HSEsol gives a neutral Cu vacancy in CuFe2Ge2 (space group Pmma) (30-atom cell) a mean density of states in a window of roughly ±0.4 eV centred on E$_{F}$ of 0.294 states/eV per atom, a spin polarization around the Fermi energy of -20.58 %, a total magnetic moment per cell of 28.96 μB and a maximum spin magnetic moment on a single atom of 2.752 μB.